PBEsol gives ordered AlP₀.₆Sb₀.₄ (100) in I4̄m2, #119 (8.1 Å thick layer) an electron affinity of 4.37 eV.
LDA predicts that a two-dimensional (2D) nanosheet of GeBiSbTe₄ (remark: doubtful) has an electron affinity of 5.17 eV.
HSE06@PBE gives a two-dimensional (2D) nanosheet of BiSbSeTe₂ in C2/m, #12 (2-layer stack) an electron affinity of 4.31 eV.
HSE06 gives a two-dimensional (2D) nanosheet of SnO in Pmn2₁, #31 (number of layers: 1) an electron affinity of 2.56 eV. When SnO (P4/nmm) is measured, the electron affinity is 3.8 eV (printed film about 4 nm thick, UPS).
PBEsol predicts that the (110) surface of LiCuO in I4/mmm (18.1 Å film) has an electron affinity of 2.43 eV.
PBE gives PtFeGeSi (100) in P2₁, #4 (4.7 Å thick layer) (remark: doubtful) an electron affinity of 4.80 eV.
MS2 predicts that antifluorite Na₂Se (110) (19.3 Å thick layer) has an electron affinity of 2.28 eV.
PBE predicts that AlScO₃ (112̄0) in R3c, #161 (10.1 Å thick layer) has an electron affinity of 2.53 eV.